Simulation summary

Calculations on ordered Ba₀.₅Ca₀.₅O (No. 62) with r2SCAN yield a rms displacement along one axis at 0 K (Ba) of 0.037 Å, a rms displacement along one axis at 0 K (Ca) of 0.045 Å and a rms displacement along one axis at 0 K (O) of 0.064 Å.
Calculations on InGeIrO6 (P-31c) with r2SCAN yield a rms displacement along one axis at 0 K (In) of 0.033 Å, a rms displacement along one axis at 0 K (Ge) of 0.035 Å, a rms displacement along one axis at 0 K (Ir) of 0.025 Å and a rms displacement along one axis at 0 K (O) of 0.052 Å.
Calculations on LiGdO₂ (No. 62) with r2SCAN yield a rms displacement along one axis at 0 K (Li) of 0.085 Å, a rms displacement along one axis at 0 K (Gd) of 0.031 Å and a rms displacement along one axis at 0 K (O) of 0.057 Å.
Calculations on ordered Hf₀.₈Ti₀.₂C (No. 87) with r2SCAN yield a rms displacement along one axis at 0 K (Hf) of 0.025 Å, a rms displacement along one axis at 0 K (Ti) of 0.038 Å and a rms displacement along one axis at 0 K (C) of 0.051 Å.
Calculations on BiSb₇Te₁₂ (No. 12) with r2SCAN+rVV10 yield a rms displacement along one axis at 0 K (Bi) of 0.039 Å, a rms displacement along one axis at 0 K (Sb) of 0.045 Å and a rms displacement along one axis at 0 K (Te) of 0.042 Å.
Calculations on K₃AsS₃ (No. 198) with r2SCAN+rVV10 yield a rms displacement along one axis at 0 K (K) of 0.067 Å, a rms displacement along one axis at 0 K (As) of 0.051 Å and a rms displacement along one axis at 0 K (S) of 0.063 Å.
With r2SCAN+rVV10, we obtain for Rb₃Ag₃P₂ (No. 166) a rms displacement along one axis at 0 K (Rb) of 0.056 Å, a rms displacement along one axis at 0 K (Ag) of 0.047 Å and a rms displacement along one axis at 0 K (P) of 0.056 Å.
With r2SCAN, we obtain for rosiaite-type PbSb₂O₆ a rms displacement along one axis at 0 K (Pb) of 0.037 Å, a rms displacement along one axis at 0 K (Sb) of 0.031 Å and a rms displacement along one axis at 0 K (O) of 0.056 Å.
With r2SCAN, we obtain for BiNbO4 (Pnna) a rms displacement along one axis at 0 K (Bi) of 0.032 Å, a rms displacement along one axis at 0 K (Nb) of 0.032 Å and a rms displacement along one axis at 0 K (O) of 0.061 Å.
Calculations on Sr₂ThH₈ (No. 71) with r2SCAN yield a rms displacement along one axis at 0 K (Sr) of 0.042 Å, a rms displacement along one axis at 0 K (Th) of 0.029 Å and a rms displacement along one axis at 0 K (H) of 0.144 Å.
Calculations on Ba₂PdF₆ (No. 64) with r2SCAN yield a rms displacement along one axis at 0 K (Ba) of 0.039 Å, a rms displacement along one axis at 0 K (Pd) of 0.040 Å and a rms displacement along one axis at 0 K (F) of 0.072 Å.
Calculations on BaSrHfZrO₆ (No. 4) with r2SCAN yield a rms displacement along one axis at 0 K (Ba) of 0.036 Å, a rms displacement along one axis at 0 K (Sr) of 0.045 Å, a rms displacement along one axis at 0 K (Hf) of 0.027 Å, a rms displacement along one axis at 0 K (Zr) of 0.031 Å and a rms displacement along one axis at 0 K (O) of 0.062 Å.
With r2SCAN, we obtain for Gd₇LuO₁₂ (No. 24) a rms displacement along one axis at 0 K (Gd) of 0.030 Å, a rms displacement along one axis at 0 K (Lu) of 0.029 Å and a rms displacement along one axis at 0 K (O) of 0.055 Å.
Calculations on Y₃NiAl₃Ge₂ (No. 189) with r2SCAN yield a rms displacement along one axis at 0 K (Y) of 0.037 Å, a rms displacement along one axis at 0 K (Ni) of 0.046 Å, a rms displacement along one axis at 0 K (Al) of 0.053 Å and a rms displacement along one axis at 0 K (Ge) of 0.040 Å.
With r2SCAN, we obtain for HoScS₃ (No. 62) a rms displacement along one axis at 0 K (Ho) of 0.038 Å, a rms displacement along one axis at 0 K (Sc) of 0.046 Å and a rms displacement along one axis at 0 K (S) of 0.052 Å.
With r2SCAN, we obtain for ABW-type RbAlSiO₄ a rms displacement along one axis at 0 K (Rb) of 0.055 Å, a rms displacement along one axis at 0 K (Al) of 0.045 Å, a rms displacement along one axis at 0 K (Si) of 0.042 Å and a rms displacement along one axis at 0 K (O) of 0.063 Å.
With r2SCAN+rVV10, we obtain for 2H-MoS₂ a rms displacement along one axis at 0 K (Mo) of 0.031 Å and a rms displacement along one axis at 0 K (S) of 0.044 Å.
Calculations on In₂Se₃ (No. 44) with r2SCAN+rVV10 yield a rms displacement along one axis at 0 K (In) of 0.044 Å and a rms displacement along one axis at 0 K (Se) of 0.048 Å.
Calculations on Co2TiGa (Fm-3m) with r2SCAN yield a rms displacement along one axis at 0 K (Co) of 0.039 Å, a rms displacement along one axis at 0 K (Ti) of 0.038 Å and a rms displacement along one axis at 0 K (Ga) of 0.037 Å.
With r2SCAN, we obtain for NaTlS₂ (No. 166) a rms displacement along one axis at 0 K (Na) of 0.073 Å, a rms displacement along one axis at 0 K (Tl) of 0.037 Å and a rms displacement along one axis at 0 K (S) of 0.057 Å.
With r2SCAN, we obtain for beta-HgB₄O₇ a rms displacement along one axis at 0 K (Hg) of 0.035 Å, a rms displacement along one axis at 0 K (B) of 0.048 Å and a rms displacement along one axis at 0 K (O) of 0.049 Å.
Calculations on double perovskite La₂MgIrO₆ with r2SCAN yield a rms displacement along one axis at 0 K (La) of 0.034 Å, a rms displacement along one axis at 0 K (Mg) of 0.047 Å, a rms displacement along one axis at 0 K (Ir) of 0.025 Å and a rms displacement along one axis at 0 K (O) of 0.057 Å.
With r2SCAN, we obtain for CrSi2-type NbGe₂ a rms displacement along one axis at 0 K (Nb) of 0.033 Å and a rms displacement along one axis at 0 K (Ge) of 0.038 Å.
With r2SCAN+rVV10, we obtain for Ga₂TeS₂ (No. 109) a rms displacement along one axis at 0 K (Ga) of 0.045 Å, a rms displacement along one axis at 0 K (Te) of 0.045 Å and a rms displacement along one axis at 0 K (S) of 0.051 Å.
Calculations on CuMnHfSe₄ (No. 74) with r2SCAN yield a rms displacement along one axis at 0 K (Cu) of 0.050 Å, a rms displacement along one axis at 0 K (Mn) of 0.048 Å, a rms displacement along one axis at 0 K (Hf) of 0.037 Å and a rms displacement along one axis at 0 K (Se) of 0.043 Å.
Calculations on NH₄B₃O₅ (No. 15) with r2SCAN yield a rms displacement along one axis at 0 K (N) of 0.072 Å, a rms displacement along one axis at 0 K (H) of 0.145 Å, a rms displacement along one axis at 0 K (B) of 0.051 Å and a rms displacement along one axis at 0 K (O) of 0.054 Å.
Calculations on MgV(CO₃)₂ (No. 148) with r2SCAN+U yield a rms displacement along one axis at 0 K (Mg) of 0.050 Å, a rms displacement along one axis at 0 K (V) of 0.039 Å, a rms displacement along one axis at 0 K (C) of 0.048 Å and a rms displacement along one axis at 0 K (O) of 0.055 Å.
Calculations on YAlCO (No. 186) with r2SCAN yield a rms displacement along one axis at 0 K (Y) of 0.035 Å, a rms displacement along one axis at 0 K (Al) of 0.045 Å, a rms displacement along one axis at 0 K (C) of 0.054 Å and a rms displacement along one axis at 0 K (O) of 0.053 Å.
Calculations on MnPtPaO₆ (No. 15) with r2SCAN yield a rms displacement along one axis at 0 K (Mn) of 0.039 Å, a rms displacement along one axis at 0 K (Pt) of 0.026 Å, a rms displacement along one axis at 0 K (Pa) of 0.028 Å and a rms displacement along one axis at 0 K (O) of 0.055 Å.
Calculations on Ba₄OCl₆ (No. 186) with r2SCAN+rVV10 yield a rms displacement along one axis at 0 K (Ba) of 0.042 Å, a rms displacement along one axis at 0 K (O) of 0.062 Å and a rms displacement along one axis at 0 K (Cl) of 0.063 Å.
Calculations on TlDyS₂ (No. 166) with r2SCAN+rVV10 yield a rms displacement along one axis at 0 K (Tl) of 0.045 Å, a rms displacement along one axis at 0 K (Dy) of 0.035 Å and a rms displacement along one axis at 0 K (S) of 0.052 Å.
With r2SCAN+rVV10, we obtain for Ba₂Zn₂Bi₂O (No. 194) a rms displacement along one axis at 0 K (Ba) of 0.040 Å, a rms displacement along one axis at 0 K (Zn) of 0.047 Å, a rms displacement along one axis at 0 K (Bi) of 0.035 Å and a rms displacement along one axis at 0 K (O) of 0.063 Å.